Computed values

We ran DFT (PBEsol) on MnS in No. 194 (at the lattice parameters of MnSe) and found that its magnetic moment per atom is 0.00 μB/atom. We ran DFT (PBEsol) on Nb₃WO₈ in No. 65 (-0.75% biaxial strain parallel to (100)) and found that its density of states within about 0.4 eV of the Fermi energy is 0.451 states/eV per atom, its total energy per atom referenced to zero strain is 2.837 meV/atom and its mean in-plane stress σ_∥ (positive = tensile) is -4.885 GPa. We ran DFT-LDA on CuGe₃Te₄ in No. 65 (under uniaxial strain of +1.6% in the [001] direction) and found that its cell volume per atom is 23.8 Å^3/atom. When LiV₂P₂O₈ in No. 4 is calculated with PBE+U, the cell volume per atom is 11.4 Å^3/atom.